Simulation summary

| Compound | Symmetry | System | Theory | Remark | Result | measured |
|---|---|---|---|---|---|---|
| Pt12GaSn3 | P4/mmm, No. 123 | neutral Ga-on-Sn antisite defect (site 2 of 2), 32-atom cell, μi = μi(pure element) | DFT-r2SCAN | - | formation energy -0.21 eV | - |
| V2GaC MAX phase | - | Fe at the vanadium position, doped with 6.25% iron | DFT-PBEsol | - | density of states N(E) averaged over approximately EF ± 0.4 eV 0.602 states/eV per atom; spin polarisation of the electronic states near the Fermi level -0.44 %; max. atomic spin moment ms 0.933 Bohr magnetons | - |
| IrBiP | P2_1/c, No. 14 | - | DFT-PBEsol | - | B0 145 GPa | - |
| EuIr2 | Fd-3m, No. 227 | - | WC | - | theoretical VBM–CBM gap 0.00 eV | band gap 0 eV (a metal, no gap) |
| In6P2As3Sb | P3m1, No. 156 | neutral Sb-on-In antisite defect (site 3 of 6), 36-atom supercell | r²SCAN+SOC | - | density of states N(E) averaged over approximately EF ± 0.4 eV 0.411 states/eV per atom | - |
| Rh4PtGa5 (110) surface | P4/mmm, No. 123 | thickness t = 4.1 Å | GAM | - | work function 4.59 eV | - |
| ThNAt | P4/nmm, No. 129 | nanosheet, 3 layers thick | rVV10 | - | electron band mass 0.58 m₀ | - |
| Nb5WMn4 (110) surface | P4/mmm, No. 123 | thickness t = 4.3 Å | DFT-HSE06 | - | work function 4.37 eV | - |
| In3Te2 (11-20) surface | R-3m, No. 166 | thickness t = 8.6 Å | vdW-DF3-opt1 | doubtful: it includes the strain energy of another functional's geometry | specific surface energy 0.42 J/m^2 | - |
| Cd2MgZnO4 | P1, No. 1 | - | HSEsol | doubtful: it includes the strain energy of another functional's geometry | enthalpy of mixing ΔH_mix from the Cm end members CdZnO2 and CdMgO2 -1.371 meV per atom | - |
| Ge2BiSbTe6 | Cm, No. 8 | - | PET-OMat-S (machine-learned potential) | - | heat of formation -0.10 eV/atom | - |
| Ca2MoO5 | C2, No. 5 | Cd at the Ca position, site fraction 1/8 | DFT-HSE06 | - | theoretical width of the largest electronic gap close to EF 4.304 eV; theoretical E_gap (HOMO-LUMO) 4.304 eV | - |